DFT results

Sc2CoRh [P4/mmm] by r2SCAN -> site-resolved magnetic moment (Sc) -0.21 μ_B, site-resolved magnetic moment (Co) 1.22 μ_B, site-resolved magnetic moment (Rh) 0.04 μ_B
HfTi4Se8 [R-3m, rhombohedral] by r2SCAN -> site-resolved magnetic moment (Hf) 0.03 μ_B
Y3Sc3CoIn2 [P-62m, hexagonal] by r2SCAN -> site-resolved magnetic moment (Y) 0.17 μ_B, site-resolved magnetic moment (Sc) 0.05 μ_B, site-resolved magnetic moment (Co) 0.69 μ_B, site-resolved magnetic moment (In) -0.06 μ_B
Sc2CoPt [Fm-3m, cubic] by r2SCAN -> site-resolved magnetic moment (Sc) -0.14 μ_B, site-resolved magnetic moment (Co) 1.58 μ_B, site-resolved magnetic moment (Pt) 0.15 μ_B
ScZr5Al3 [P6_3/mcm, hexagonal] by r2SCAN -> site-resolved magnetic moment (Sc) 0.50 μ_B
La10In3Sn3 [P-62m, hexagonal] by r2SCAN -> site-resolved magnetic moment (Sn) -0.04 μ_B
YCo5P3 [Cmcm, orthorhombic] by r2SCAN -> site-resolved magnetic moment (Y) -0.06 μ_B
VMnB4 [P6/mmm, hexagonal] by r2SCAN -> site-resolved magnetic moment (V) -0.40 μ_B, site-resolved magnetic moment (Mn) 2.61 μ_B
ZrTaFeRu [P4mm, tetragonal] by r2SCAN -> site-resolved magnetic moment (Zr) -0.18 μ_B, site-resolved magnetic moment (Ta) -0.21 μ_B, site-resolved magnetic moment (Fe) 1.74 μ_B, site-resolved magnetic moment (Ru) 0.05 μ_B
TiVIrAl [F-43m, cubic] by r2SCAN -> site-resolved magnetic moment (Ti) 0.18 μ_B, site-resolved magnetic moment (V) 2.28 μ_B, site-resolved magnetic moment (Ir) 0.07 μ_B
RuV3S6 [P-1, triclinic] by r2SCAN -> site-resolved magnetic moment (Ru) -0.07 μ_B
HfCuAl [Imma] by r2SCAN -> site-resolved magnetic moment (Hf) 0.49 μ_B, site-resolved magnetic moment (Cu) 0.06 μ_B
KSrMn2Br8 [P-3, trigonal] by r²SCAN+U+rVV10 -> site-resolved magnetic moment (Mn) 4.27 μ_B
Rb3SrCe2O6 [C2/m] by r²SCAN+U -> site-resolved magnetic moment (Ce) 0.49 μ_B
Pu2HCl8 [P-1, triclinic] by r²SCAN+U -> site-resolved magnetic moment (Pu) 4.33 μ_B
NiCo2S4 [P4_122, tetragonal] by r2SCAN -> site-resolved magnetic moment (Ni) -0.61 μ_B